First-principles data

Task: estimate the r2SCAN result for Lu1 Ni2 Si2 (I4/mmm) ((001) plane strained biaxially by -1%).
Answer: DOS near E_F (about ±0.2 eV) 0.597 states/eV per atom, total energy per atom referenced to zero strain 2.288 meV/atom and mean in-plane stress σ_∥ (positive = tensile) -2.293 GPa

Task: estimate the PBE result for MoRu (P-6m2).
Answer: DOS near E_F (about ±0.2 eV) 0.922 states/eV per atom and mean Fermi velocity ⟨v_F⟩ 4.980 10⁵ m/s

Task: estimate the PBE result for Ge1 Ni3 Pd3 Si2 (P6̄) (under biaxial strain of +2.4% in the (0001) plane, other dimensions fixed).
Answer: DOS near E_F (about ±0.2 eV) 0.256 states/eV per atom

Q: What does PBEsol give for Ag3 Cd1 Sn1 Zn3 (Pmm2) ((100) plane strained biaxially by +0.8%) (remark: doubtful: the k-mesh, or the interpolation on it, may be too coarse)?
A: The DOS near E_F (about ±0.2 eV) is 0.292 states/eV per atom.

Q: What does PBEsol give for Os (P63/mmc)?
A: The DOS near E_F (about ±0.2 eV) is 0.575 states/eV per atom and the mean Fermi velocity ⟨v_F⟩ is 7.955 10⁵ m/s.

Task: estimate the PBE result for B4 In1 N5 (R3m).
Answer: DOS near E_F (about ±0.2 eV) 0.201 states/eV per atom

Q: What does LDA give for Hg1 Y1 (Fm3̄m)?
A: The DOS near E_F (about ±0.2 eV) is 1.275 states/eV per atom, the mean Fermi velocity ⟨v_F⟩ is 3.977 10⁵ m/s and the relative energy E_rel vs. the CsCl-type polymorph is 276.7 meV/atom.

Q: What does LDA give for Ge1 Ni4 Si3 (Pm) (uniaxial [100] strain of +0.5%)?
A: The DOS near E_F (about ±0.2 eV) is 0.265 states/eV per atom, the total energy per atom referenced to zero strain is 0.131 meV/atom and the σ (uniaxial, tension positive) is 0.960 GPa.

Task: estimate the LDA result for Au3 Cu3 Sn2 (P6̄m2) (under biaxial strain of +2% in the (0001) plane, other dimensions fixed).
Answer: DOS near E_F (about ±0.2 eV) 0.278 states/eV per atom

Task: estimate the PBEsol result for Ce2MnN2Cl2 (I4/mmm) (+3% uniaxial strain along [001], other dimensions held).
Answer: DOS near E_F (about ±0.2 eV) 1.506 states/eV per atom, spin polarization near the Fermi level 62.14 %, total energy per atom referenced to zero strain 1.561 meV/atom and σ (uniaxial, tension positive) 1.063 GPa

Q: What does PBEsol+D3(BJ) give for Bi3 Ga2 In1 (I4̄m2)?
A: The DOS near E_F (about ±0.2 eV) is 0.134 states/eV per atom.

Q: What does PBEsol give for MnNiP (P-62m) (-1.6% biaxial strain in the (11-20) plane)?
A: The DOS near E_F (about ±0.2 eV) is 0.632 states/eV per atom, the spin polarization near the Fermi level is -65.32 %, the largest on-site spin moment is 2.233 μ_B, the total energy per atom referenced to zero strain is 6.038 meV/atom and the mean in-plane stress σ_∥ (positive = tensile) is -5.316 GPa.

Q: What does PBEsol give for Mn1 Se1 (P6₃/mmc) (at p = 8 GPa) (remark: not the ground state)?
A: The DOS near E_F (about ±0.2 eV) is 0.842 states/eV per atom, the mean Fermi velocity ⟨v_F⟩ is 2.950 10⁵ m/s, the spin polarization near the Fermi level is -37.88 % and the largest on-site spin moment is 2.858 μ_B.

Task: estimate the LDA result for Ba2 O6 Ta1 Ti1 (P4/mmm).
Answer: DOS near E_F (about ±0.2 eV) 0.209 states/eV per atom

Q: What does PBE+D4 give for Bi1 O2 Sb1 Te2 (Cmmm)?
A: The DOS near E_F (about ±0.2 eV) is 0.363 states/eV per atom.

Q: What does WC give for a nanosheet of In2 Te3 (+2.25% in-plane biaxial strain) (remark: doubtful)?
A: The DOS near E_F (about ±0.2 eV) is 0.422 states/eV per atom.

Q: What does LDA give for TiAs (Fm-3m)?
A: The DOS near E_F (about ±0.2 eV) is 0.792 states/eV per atom, the mean Fermi velocity ⟨v_F⟩ is 4.300 10⁵ m/s, the modulus of rigidity (Hill average) is 73.55 GPa, the VRH Young's modulus is 187.1 GPa, the ν_H is 0.272 and the aggregate compressional wave velocity V_P is 6.142 km s⁻¹.

Q: What does PBE+D2 give for LiSn2Si4 (Amm2) (remark: doubtful)?
A: The DOS near E_F (about ±0.2 eV) is 0.427 states/eV per atom.

Task: estimate the SCAN result for Ta2Nb4CN2 (C2) (-1% uniaxial strain along [001]).
Answer: DOS near E_F (about ±0.2 eV) 0.305 states/eV per atom

Q: What does PBEsol give for CoGe (Pnma)?
A: The DOS near E_F (about ±0.2 eV) is 0.745 states/eV per atom.

Task: estimate the r2SCAN+rVV10 result for Bi1 Br1 Nb1 (P3m1).
Answer: DOS near E_F (about ±0.2 eV) 0.594 states/eV per atom and mean Fermi velocity ⟨v_F⟩ 4.190 10⁵ m/s

Task: estimate the LDA result for C4 Hf1 V3 (C2/m) (at the lattice parameters of HfTi₃C₄).
Answer: DOS near E_F (about ±0.2 eV) 0.567 states/eV per atom

Q: What does PBE+D3(BJ) give for Hf1 Pt1 Te4 (P2/m)?
A: The DOS near E_F (about ±0.2 eV) is 0.376 states/eV per atom.

Task: estimate the LDA result for GeSi3C4 (Pmm2).
Answer: DOS near E_F (about ±0.2 eV) 0.184 states/eV per atom